First-principles data

Experiment gives the interface of ZnO with HfO2 a conduction band offset of 2.29 eV (HfO2's edge is the higher). With r2SCAN+rVV10 with HSE06 band edges, we obtain for P63mc ZnO(10-10) on Fm-3m HfO2(111) a valence band step from HfO2 to ZnO of 0.34 eV and a conduction band step from HfO2 to ZnO of -2.58 eV.
With r2SCAN+rVV10, we obtain for Ta(110) on top of MoN(10−10) (remark: this method failed its lab check) an interfacial cleavage energy of 4.36 J m⁻², a W_ad (capped at 2γ_metal) of 4.36 J m⁻² and a contact angle θ of 58 °.
Calculations on Ag3Sn(100) (Pmmn) on V2GaC(0001) (P63/mmc) with r2SCAN+rVV10 yield a work of separation (WoS) of 3.60 J m⁻², a d_min (film–substrate) of 2.84 Å and a work function of Ag3Sn minus that of V2GaC of -0.32 eV.
With HSE06 with spin–orbit coupling, we obtain for GaN/Al0.5Ga0.5N on GaN(10−10) (remark: this method failed a lab check: barrier for holes) a valence band step from Al0.5Ga0.5N to GaN of 0.269 eV.